Calculated properties

Calculations on ordered MgSiAs0.5P1.5 in C2, no. 5 with r²SCAN yield a magnetic moment per atom of 0.00 Bohr magnetons per atom.

With r2SCAN+rVV10, we obtain for NaOH·H2O in Pbca, no. 61 a magnetic moment per atom of 0.00 Bohr magnetons per atom.